According to DFT-PBEsol, the Ru monomer on Cu(100) with a quarter of the first-layer atoms replaced by Mn (remark: functionals disagree on its spin; the added element's arrangement is assumed) has an energy change on exchange with a surface atom of -0.923 eV.